Simulation summary

Hf2B3 (Cmcm) by r²SCAN => enthalpy of formation -0.96 eV atom⁻¹
Al5 B1 Tc3 (No. 63) by r²SCAN => enthalpy of formation -0.46 eV atom⁻¹
C2 Gd1 O4 Ti4 (No. 13) by r²SCAN => enthalpy of formation -2.47 eV atom⁻¹
Cu2HgSiS4 (Pmn21) by r²SCAN => enthalpy of formation -0.49 eV atom⁻¹
Zr2SiAsSe2 (Pmmm) by r²SCAN => enthalpy of formation -1.06 eV atom⁻¹
Hf2 N8 Te1 Ti6 (No. 115) by r²SCAN => enthalpy of formation -1.79 eV atom⁻¹
Ba3 Lu4 O9 (No. 155) by HSE06 => enthalpy of formation -3.27 eV atom⁻¹
patronite VS4 (No. 15) by r2SCAN+rVV10 => enthalpy of formation -0.66 eV atom⁻¹
Br24 Li6 Sb1 Sn8 (No. 15) by HSEsol => enthalpy of formation -0.99 eV atom⁻¹
Al5 Cs2 Ru12 Sb2 Zr9 (No. 115) by r²SCAN => enthalpy of formation -0.70 eV atom⁻¹
C5 K1 (No. 47) by r²SCAN => enthalpy of formation -0.01 eV atom⁻¹
Ba4 F2 Nb10 O17 Ti2 (No. 139) by r²SCAN => enthalpy of formation -2.76 eV atom⁻¹
Cd6 Mg11 Se30 Sn1 Zn12 (No. 1) by HSEsol => enthalpy of formation -0.99 eV atom⁻¹
Cu1 Dy1 O2 (No. 166) by HSE06 => enthalpy of formation -2.52 eV atom⁻¹
Ga5 In1 Pt6 (No. 191) by r²SCAN => enthalpy of formation -0.61 eV atom⁻¹
Sc2Ni2Pd7Zn7 (Cmmm) by r²SCAN => enthalpy of formation -0.59 eV atom⁻¹
Al1 Be1 Li1 Mg1 Te4 (No. 82) by r2SCAN+rVV10 => enthalpy of formation -0.77 eV atom⁻¹
Ag1 Ba2 Hf1 Li1 O8 Sc2 Sr2 Te2 (No. 119) by r²SCAN => enthalpy of formation -2.95 eV atom⁻¹
Na2ZrGe2O7 (P-1) by r2SCAN+rVV10 => enthalpy of formation -2.42 eV atom⁻¹
Se4 Y2 Zn1 (No. 186) by r²SCAN => enthalpy of formation -1.77 eV atom⁻¹
HfSn2S6 (P-31m) by HSE06 => enthalpy of formation -0.81 eV atom⁻¹
Cu3 Ga4 Se8 (No. 81) by r2SCAN+rVV10 => enthalpy of formation -0.56 eV atom⁻¹
Mo2ReIr3 (Pmma) by r²SCAN => enthalpy of formation -0.35 eV atom⁻¹
La1 N4 Zr2 (No. 227) by r²SCAN => enthalpy of formation -1.51 eV atom⁻¹